DFT results

[RPBE ΔSCF on r2SCAN+rVV10 geometries] (2×2) phase of fcc-site O on Ir(111) at 1/4 ML coverage, Al atom (in CH3Al; bonded to C, and to O and 2 Ir of the surface) of reacted AlHMe2 (split into CH3Al (on Ir and O), H (on Ir) and CH3 (on O)), 0.98 nm⁻² coverage (remark: its lab check passed, but had no case like this; its calibration, in a metal, may not carry over; other products may be lower): Al 2p3/2 core-level binding energy (CLBE, Fermi-level reference, aligned to one measured peak) = 72.66 eV